[r2SCAN+U] RbSrMoF6 [#74]: splitting between the top valence band and the next same-spin band = 0.00 eV, absolute energy difference between the majority- and minority-spin VBMs = 2.54 eV
[r²SCAN] Li2HoIO6 [#148]: electron effective mass m* = 0.99 m₀